DFT results

Calculations on PbMgGe₂N₄ in #8 (at a pressure of 2 GPa) with GGA-PBE (remark: doubtful) yield a hole mass (harmonic mean over directions) of 1.065 m_e.